First-principles data

triclinic Ba<sub>2</sub>Cu<sub>2</sub>AlF<sub>12</sub> in #2
functional: r²SCAN shifted to the HSE06 gap
efficiency of an ideal solar cell 0.5 μm thick by direct absorption: 6.5 %